Simulation summary

Compound, Symmetry, Case, Functional, Remark, Formation energy [eV]
Ti9VSi6, P312, "neutral missing Ti atom (Va_Ti) (site 2 of 4), pure-element reservoirs, 32-atom supercell", DFT (PBEsol), -, 2.84
SrZn2In, R3m, "neutral missing Zn atom (V_Zn) (6-fold site), pure-element reservoirs, 32-atom supercell", DFT (PBEsol), -, 0.87
Au5Sn2Sb2, C2/m, "neutral missing Sn atom (V_Sn), pure-element reservoirs, 27-atom supercell", GAM, doubtful: it includes the strain energy of another functional's geometry, 0.17
V3Cu, Pm-3n, "neutral V vacancy, 32-atom cell, V-rich", PET-OMat-S (machine-learned potential), -, 2.28
Ti2FeCoSb2, P-4m2, "neutral Fe-on-Sb antisite defect (Fe_Sb), pure-element reservoirs, 24-atom supercell", r²SCAN+rVV10, doubtful, 3.19
RbTlC2O6, R-3, "neutral missing Tl atom (V_Tl), pure-element reservoirs, 40-atom supercell", PET-OMat-S (machine-learned potential), -, 4.88
Nb2MoRu9, P4/mmm, "neutral Ru-on-Nb antisite defect (Ru_Nb), pure-element reservoirs, 48-atom supercell", DFT (r2SCAN), -, 1.16
Ti3RhZn2, P4mm, "neutral Ti vacancy (next to 9 Ti and 5 Zn), 24-atom cell, from the pure elements", MACE-MPA-0 (machine-learned potential), -, 2.08